Computed values

ScNi2Si2 (space group I4/mmm) | r2SCAN | superconducting gap Δ 0.020 meV | London penetration depth λ_L 45 nm | coherence length in the superconducting state 3500 nm | renormalized Sommerfeld coefficient γ_0(1 + λ_ep) 11 mJ/(K² mol of formula units) | density of states at the Fermi level for both spins 0.67 per eV per atom | intraband plasma frequency Ω_p 5.1 eV